[r²SCAN] NiAs-type CrTe: calculated SOC-corrected band gap = 0.00 eV; vs lab value: band gap = 0 eV (B8_1 (NiAs type), metallic, no gap)
[r2SCAN with HSE06 band edges] GaAlP2 in P-4m2, P on Al's site, in the growth that favours it most: defect formation energy E^f for a mid-gap Fermi level = 1.69 eV
[HSE] zinc-blende InP, carbon replacing phosphorus complexed with magnesium replacing indium (C_P–Mg_In): metastable (0/+) donor level above the valence band = 0.40 eV, metastable (0/+) donor level below the conduction band = 0.95 eV
[HSE] m-HfO2, nitrogen replacing oxygen complexed with a fluorine interstitial (N_O–F_i) (remark: N_O–F_i(0) can rearrange into a lower defect; N_O–F_i can rearrange into a lower defect; the host may rearrange around F_i(0); F_i can rearrange into a lower defect): E_bind for neutral pair from neutral constituents (energy cost of separating the pair) = 1.95 eV
[r²SCAN] monoclinic ZrO2 in P21/c, La on Zr's site next to Sr on Zr's site (remark: the host may rearrange around La_Zr–Sr_Zr(0); the host may rearrange around Sr_Zr(0)): E_bind for La_Zr[0] + Sr_Zr[0] -> (La_Zr-Sr_Zr)[0] (energy cost of separating the pair) = 0.83 eV
[r2SCAN+U] mawbyite (PbFe2(AsO4)2(OH)2), (201) surface, O-terminated, with 2 O beneath: shift of the outer O atoms toward the vacuum, relative to the slab midplane = -0.16 Å
[HSE] Ag0.125Cu0.875InSe2 in I-42d, tetragonal, random-alloy phase: calculated bandgap = 0.79 eV
[r²SCAN] Ce4Tm11S22 in C2/m, (20-1) surface, ending in S over CeS (out of CeS3) and Tm and, on the other side, ending in 2 S (out of CeS3) over Tm: averaged surface energy E_surf = 0.89 J m⁻², mean tensile surface stress averaged over in-plane directions = 1.0 N/m